Calculated properties

Crystal, System, Functional, Bader atomic charge of Zn [e], sum of the Bader charges of the ligands [e], Outward movement of the Zn atom [Å], Shortest surface bond of the Zn atom [Å], Residual coordination number of the Zn atom to the surface
clean (10-10)-oriented slab of wurtzite ZnO, "top Zn atom (originally bonded to 3 O) carrying 1 Me2amd (the surface has 1 H on its O atoms; Me2amd = N,N'-dimethylacetamidinate), in-plane supercell area: 1.34 nm2", r2SCAN+rVV10, 1.28, -0.53, 0.38, 1.93, 3